Calculated properties

rev-vdW-DF2 predicts that NO overlayer on RhAl(110) with both Al and Rh exposed (1.01 nm² surface supercell) has a φ (coverage 1.0 nm⁻²) of 5.28 eV, a mean Bader charge per adsorbate at 1.0 per nm² of -0.83 e, a φ (coverage 4.0 nm⁻²) of 5.20 eV, a mean Bader charge per adsorbate at 4.0 per nm² of -0.90 e, a φ (coverage 5.9 nm⁻²) of 4.95 eV and a mean Bader charge per adsorbate at 5.9 per nm² of -0.70 e.

rev-vdW-DF2 gives rhodium adatoms on the (111) face of rhodium (1.01 nm² surface supercell) a φ (coverage 1.0 nm⁻²) of 5.03 eV, a mean Bader charge per adsorbate at 1.0 per nm² of 0.01 e, a φ (coverage 15.9 nm⁻²) of 5.45 eV and a mean Bader charge per adsorbate at 15.9 per nm² of -0.04 e.

RPBE//r²SCAN+rVV10 gives bromine-modified NiSi(010) (initially bare, 3.5 adsorbed Br/nm², Pnma indexing with b as the smallest lattice constant) (surface unit cell of 1.13 nm²) (remark: a rebuilt layer, which a real surface needn't reach; the starting surface has a lower form) an E_vac − EF of 4.94 eV and a Δφ vs. the unmodified surface of 0.39 eV.

r²SCAN+rVV10 predicts that Ni grown pseudomorphically on Cu(110) (2 ML coverage) has an E_vac − EF of 4.57 eV, a min. distance, first deposited layer to substrate copper atoms of 2.56 Å, a mean Bader charge per first-layer atom of -0.04 e, a magnitude of the Hirshfeld spin moment per top-layer atom of 0.91 Bohr magnetons and a surface-layer d-band centre with respect to the Fermi level of -1.74 eV.

r²SCAN+rVV10 predicts that Pd grown pseudomorphically on Ir(111) (1 monolayer) has an E_vac − EF of 5.06 eV, a min. distance, first deposited layer to substrate iridium atoms of 2.75 Å, a mean Bader charge per first-layer atom of -0.04 e, a magnitude of the Hirshfeld spin moment per top-layer atom of 0.00 Bohr magnetons and a surface-layer d-band centre with respect to the Fermi level of -2.28 eV.

r²SCAN+rVV10 predicts that a rearranged form of bare C54-TiSi2(001), after adsorbing 11.5 Cl per nm² (surface unit cell of 1.57 nm²) (remark: a rebuilt layer, which a real surface needn't reach) has an E_vac − EF of 5.41 eV and a Δφ vs. the unmodified surface of 0.90 eV.

r²SCAN+rVV10 predicts that an inhibitor layer of ethanol (bound by EtOH → C2H5O* + ½ H2) on bare (111) face of platinum (A = 1.67 nm², θ = 0.6 molecules nm⁻²) has a work function φ of 5.48 eV.

rev-vdW-DF2 gives an adlayer of AlCl on the Al-terminated (100) surface of RuAl (1.07 nm² surface supercell) a φ (coverage 0.9 nm⁻²) of 3.96 eV, a mean Bader charge per adsorbate at 0.9 per nm² of -0.70 e, a φ (coverage 3.7 nm⁻²) of 4.44 eV, a mean Bader charge per adsorbate at 3.7 per nm² of -0.40 e, a φ (coverage 4.7 nm⁻²) of 4.27 eV and a mean Bader charge per adsorbate at 4.7 per nm² of -0.26 e.

rev-vdW-DF2 predicts that the copper (111) surface with adsorbed SiH3 (0.9 nm² surface supercell) (remark: at best metastable in rev-vdW-DF2) has a φ (coverage 8.9 nm⁻²) of 4.81 eV and a mean Bader charge per adsorbate at 8.9 per nm² of 0.00 e.

rev-vdW-DF2 gives the iridium (111) surface with adsorbed AlF (1.03 nm² surface supercell) a φ (coverage 1.0 nm⁻²) of 6.08 eV, a mean Bader charge per adsorbate at 1.0 per nm² of 1.28 e, a φ (coverage 3.9 nm⁻²) of 4.85 eV, a mean Bader charge per adsorbate at 3.9 per nm² of 1.30 e, a φ (coverage 7.8 nm⁻²) of 4.47 eV and a mean Bader charge per adsorbate at 7.8 per nm² of 1.29 e.

r²SCAN on rescaled PBEsol geometries gives a freestanding 4.99-nm-thick (110)-oriented thin film of CoAl (cobalt monoaluminide) (Pm-3m) (thickness of 25 atomic planes) (remark: this method missed its lab check on elements' work functions) an electron work function of 4.94 eV.

r²SCAN+rVV10 predicts that bare NiAl(110) following bromine adsorption, 8.7 × 10¹⁴ cm⁻² Br added (surface unit cell of 0.92 nm²) (remark: this method missed its lab check on level shifts) has an E_vac − EF of 4.71 eV and a Δφ vs. the unmodified surface of -0.16 eV.

r²SCAN+rVV10 gives Co grown pseudomorphically on Pt(110) (2 ML coverage) (remark: the slab's magnetism may be an artefact) an E_vac − EF of 4.24 eV, a min. distance, first deposited layer to substrate platinum atoms of 2.60 Å, a mean Bader charge per first-layer atom of 0.32 e, a magnitude of the Hirshfeld spin moment per top-layer atom of 2.12 Bohr magnetons and a surface-layer d-band centre with respect to the Fermi level of -1.75 eV.

r²SCAN+rVV10 predicts that Ru adatom on freestanding perfect graphene, biaxially stretched by 4% (as-landed position, N_sheet = 72 with PBC) has a WF, atom side of 4.15 eV.

rev-vdW-DF2 predicts that an adlayer of SiH3 on Si-terminated IrSi(011) (axes b < a < c) (1.57 nm² cell) has a φ (coverage 7.6 nm⁻²) of 4.67 eV, a mean Bader charge per adsorbate at 7.6 per nm² of 0.24 e, a φ (coverage 8.9 nm⁻²) of 4.78 eV, a mean Bader charge per adsorbate at 8.9 per nm² of 0.27 e, a φ (coverage 10.2 nm⁻²) of 4.60 eV and a mean Bader charge per adsorbate at 10.2 per nm² of 0.25 e.

rev-vdW-DF2 predicts that the tungsten (110) surface with adsorbed CH3C (1.14 nm² surface supercell) (remark: the surface itself rearranges; a forced packing, past saturation) has a φ (coverage 14.1 nm⁻²) of 3.58 eV and a mean Bader charge per adsorbate at 14.1 per nm² of -0.82 e.